Simulation summary

compound  space group  system  observed  functional  theoretical E_g [eV]
Ni-Ag-Al compound NiAgAl2  Fm-3m  -  -  PBEsol+DMFT  0.00
cesium rubidium thallium chloride (Cs2RbTlCl4)  I4/mmm  +2% [001] uniaxial strain  -  HSE  4.98
Au-Cu compound Au3Cu  I4/mmm  +2.4% equibiaxial strain in (100), other strain components zero  unstrained Au3Cu (ordered L1_2, Pm-3m): band gap = 0 eV (metallic, no gap)  GGA-PBEsol  0.00
SrCaMgBiSb  Cmc21  -  -  sX-LDA  0.51